First-principles data

r2SCAN+U run on Ni3O4 (Cmmm) finished: volume per atom = 9.9 A^3/atom
DFT-HSE06 run on Mg11CdO12 (P4/mmm) finished: volume per atom = 9.7 A^3/atom